Computed values

aluminum niobium oxide (AlNbO₄) (Cmmm) by LDA → electron effective mass 0.85 m_0
magnesium molybdenum oxide (MgMo₂O₄) (Fd3̄m) by LDA → D(E) averaged from about 0.4 eV below to about 0.4 eV above E_F 0.484 states/eV per atom
In₅P₃SO₂ (Pmm2) by PBEsol (remark: doubtful: differences from other cells or methods may come from unequal k-meshes, smearings or other settings) → ω_max(Γ) of the simulation cell 502.3 1/cm
intermetallic TaTi₄Al₅ (P4/mmm) by LDA → D(E) averaged from about 0.2 eV below to about 0.2 eV above E_F 0.818 states/eV per atom
GaBNAs (P-6m2), +1% biaxial strain in the (0001) plane by PET-OMAD-S+D3(BJ) (machine-learned potential) → strain energy per atom 4.790 meV atom⁻¹, average of the two in-plane principal stresses (tension taken as positive) 4.963 GPa
ZrSi4C5 (I-4) by GFN1-xTB (tight binding) → calculated E_g (direct) 1.638 eV
Mg2GeO4 (Imma), +2% uniaxial strain along [001] by HISS → calculated E_g (direct) 6.224 eV, strain energy per atom 2.424 meV atom⁻¹, uniaxial tensile stress (negative in compression) 3.788 GPa [measured: Mg2GeO4 (spinel, Fd-3m): optical gap = 5.1 eV (film, spectroscopic ellipsometry)]
intermetallic PtFe₂ (Fm3̄m) by HSE12s (remark: without LO-TO splitting) → top zone-centre optical mode 197 1/cm
intermetallic ScCu₂Au₂Sn (Imm2) by LDA → formation energy -0.32 eV/atom
tin carbide (SnC₇) (P4̄3m) by PBEsol → bulk modulus B_0 283 GPa
tantalum vanadium nitride (Ta₄VN₅) (P6̄m2) by LDA → D(E) averaged from about 0.2 eV below to about 0.2 eV above E_F 0.073 states/eV per atom
barium aluminum niobium oxide (Ba₂AlNbO₆) (Fm3̄m), +2% uniaxial strain along [111] by PBEsol → static dielectric constant 28.7
intermetallic V₄Cr (I4/m) by PET-OMat-S (machine-learned potential) → frequency of the lowest Γ-point optical mode (negative values denote imaginary frequencies) 174.9 1/cm
Y2In2GaN5 (R-3m) by r2SCAN+rVV10 → cell volume per atom 12.7 Å³ per atom
MgHgZnCdTe₄ (Cm), -3% biaxial strain in the (010) plane by r2SCAN (remark: without LO-TO splitting) → top zone-centre optical mode 259 1/cm
PbZn₂CdSe₂Te₂ (Cm) by PBEsol (remark: doubtful: the cell and its end members may not have kept one structure) → mixing energy relative to PbCd₃Se₂Te₂ and PbZn₃Se₂Te₂ in the Cm structure -2.997 meV atom⁻¹
GaBrI₂ (Cm) by rSCAN (remark: doubtful: it includes the strain energy of another functional's geometry) → formation energy -0.85 eV/atom
NaGaAs (C2/m), at 1.5 GPa by HSE12 → calculated band-gap energy 0.97 eV
TaZrCN (P6₃mc) by MS1 → D(E) averaged from about 0.2 eV below to about 0.2 eV above E_F 0.247 states/eV per atom
scandium yttrium nitride (ScYN₂) (Pmm2) by HISS → calculated band-gap energy 1.49 eV
sodium lanthanum telluride (NaLaTe₂) (R3̄m) by PBEsol → cell volume per atom 33.5 Å³ per atom
intermetallic La₂InCu (Fm3̄m) by r2SCAN → ρ 6.666 g/cm3, mean nearest-neighbor separation 3.329 Å, lattice constant a 7.689 Å, average of the 8 shortest interatomic distances from the In site 3.329 Å
NaBa₄B₃N₆ (Im3̄m) by HSE06 → calculated E_g (direct) 3.679 eV
V5RuGe2 (P-4m2) by r2SCAN → phonon-limited in-plane resistivity ρ_ab at 300 K 77.87 μΩ-cm, c-axis ρ_e-ph at 300 K 58.32 μΩ-cm, electron-phonon coupling constant λ 0.522, electronic mean free path ℓ at 300 K 2.706 nm
zinc aluminum selenide (ZnAl₂Se₄) (I4̄2m), -2% biaxial strain in the (110) plane by r2SCAN (remark: without LO-TO splitting) → top zone-centre optical mode 415 1/cm
zirconium titanium carbide (ZrTi₂C) (C2/m) by PBEsol → cell volume per atom 15.4 Å³ per atom
MgZrPtAg (F-43m) by PBEsol → formation energy -0.58 eV/atom
MgGa₂Se₂Te₂ (C2) by r2SCAN → lattice constant a 8.369 Å, unit-cell edge length b 11.22 Å, lattice constant c 5.942 Å, ρ 4.700 g/cm3, mean nearest-neighbor separation 2.513 Å, angle between the a and c axes of the conventional cell 133.1 degrees
intermetallic Ni₈Sn (I4/mmm), -1.5% biaxial strain in the (001) plane by r2SCAN → cell volume per atom 11.3 Å³ per atom
barium calcium cadmium selenide (BaCaCdSe₃) (Cmcm) by LDA → calculated band-gap energy 1.60 eV
Sr₄NiPtCu₂P₄ (Imm2), -1% biaxial strain in the (001) plane by HSE06 → calculated band-gap energy 0.00 eV
magnesium lead tin telluride (MgPb₂Sn₂Te₅) (Imm2) by LDA (remark: doubtful: it includes the strain energy of another functional's geometry) → formation energy -0.38 eV/atom